Computed values

Sc$_{5}$BiSe$_{4}$ [Immm], (001)-plane biaxial strain: -0.5% by DFT-HSE06 -> density of states within about 0.2 eV of the Fermi energy 0.464 states/eV per atom
V2Pt3Zn [P4/mmm] by WC -> density of states within about 0.2 eV of the Fermi energy 0.619 states/eV per atom
Al$_{4}$Co$_{5}$ [I4/mmm], in the unit cell of Fe$_{4}$Co$_{5}$ by DFT-r2SCAN -> density of states within about 0.2 eV of the Fermi energy 0.502 states/eV per atom, Hill-averaged shear modulus G$_{H}$ 108.3 GPa, VRH-averaged elastic modulus E 274.3 GPa, C11 275.2 GPa, C12 174.1 GPa, C13 150.5 GPa
AuSn [Cmmm] by DFT-r2SCAN -> density of states within about 0.2 eV of the Fermi energy 0.426 states/eV per atom, average Fermi velocity 12.22 10⁵ m/s, energy relative to the P4/mmm phase 1.96 meV/atom